Simulation summary

## Rb3KVCl6 (R-3c)
r2SCAN+U+rVV10 results
ab-plane effective electron mass: 12 m0
electron mass parallel to the c-axis: 11 m0

## Mn2HfF8 (C2/m)
r2SCAN+U shifted to the HSE06 gap results
refractive index in the long-wavelength limit: 1.53
high-frequency dielectric constant: 2.33
index of refraction n for 589 nm light: 1.54
birefringence Δn at long wavelengths: 0.021
birefringence value (Δn) at λ = 589 nm: 0.022
Abbe number: 73

## Pd5AuIn3 (P6_3/mcm)
r²SCAN results
mean atoms-in-molecules (AIM) basin volume for Pd: 17.6 Å^3
mean atoms-in-molecules (AIM) basin volume for Au: 18.7 Å^3
mean atoms-in-molecules (AIM) basin volume for In: 15.5 Å^3

## GdCu2In (Fm-3m)
r²SCAN results
largest spin magnetic moment in an atom-centered sphere: 7.08 Bohr magnetons

## Tb2Ni2Al (Immm)
r²SCAN results
unscreened plasma frequency: 3.84 eV
rms band velocity at the Fermi level: 4.33 ×10⁵ m/s
product of resistivity and mean free path: 15.2 ×10⁻¹⁶ Ω m²
smallest principal plasma frequency: 2.79 eV
ħω_p (max): 4.72 eV
ρλ along the most favorable axis: 11.6 ×10⁻¹⁶ Ω m²

## Ba2Cu2TeSF2 (P4mm)
r²SCAN results
electron effective mass for density of states calculations: 0.52 m0
CB effective density of states at 300 K: 9.5e+18 per cm³
energy distance from the lowest conduction band to the next: 0.32 eV
hole effective mass m_h*: 0.90 m0
m_dh*: 3.5 m0
300 K effective density of valence-band states N_V: 1.7e+20 per cm³

## Li3AgNp2S6 (C2/m)
r²SCAN results
electron effective mass for density of states calculations: 12 m0
CB effective density of states at 300 K: 1.1e+21 per cm³
energy separation to the next conduction band of the same spin: 0.00 eV
hole effective mass m_h*: 0.86 m0
m_dh*: 1.5 m0
300 K effective density of valence-band states N_V: 4.6e+19 per cm³

## FeNi5 (C2/m)
r²SCAN results
number of 3d electrons per iron atom in filled states: 6.6
DOS-weighted average of E − E_F over occupied Fe 3d states: -3.53 eV
number of 3d electrons per nickel atom in filled states: 8.8
DOS-weighted average of E − E_F over occupied Ni 3d states: -2.33 eV

## BaMg4 (I4/mmm)
r²SCAN results
bulk resistivity times mean free path along the axis where the product is largest: 21.0 ×10⁻¹⁶ Ω m²

## LaRuAl5 (P4/mmm)
r²SCAN results
optical dielectric constant (real part, 633 nm): 0.69
absorptive part ε_2 of the complex permittivity for 633 nm light: 14

## Ca2Ni2Sn (C2/c)
r²SCAN results
E_form: -0.37 eV per atom

## CeCuSi (P6_3/mmc)
r²SCAN results
mean atoms-in-molecules (AIM) basin volume for Ce: 21.1 Å^3
mean atoms-in-molecules (AIM) basin volume for Cu: 17.2 Å^3
mean atoms-in-molecules (AIM) basin volume for Si: 23.1 Å^3